Calculated properties

Q: What does RPBE on rescaled r2SCAN geometries give for a freestanding (001) thin film (t = 2.95 nm) of NbAs (space group I4₁md) (asymmetric slab of 20 atomic layers, ordered H adlayer (8.3 atoms/nm²) on the Nb-terminated top surface, 300 K, transport along the lower-conductivity in-plane <100> direction) (remark: not checked against measurements; functionals differ widely on its moments)?
A: The ballistic-limit G/W (chemical potential shift Δμ = -0.2 eV) is 11.0 G₀/nm, the ballistic-limit G/W (chemical potential shift Δμ = -0.1 eV) is 9.56 G₀/nm, the ballistic-limit G/W (chemical potential shift Δμ = +0.1 eV) is 4.57 G₀/nm and the ballistic-limit G/W (chemical potential shift Δμ = +0.2 eV) is 4.47 G₀/nm.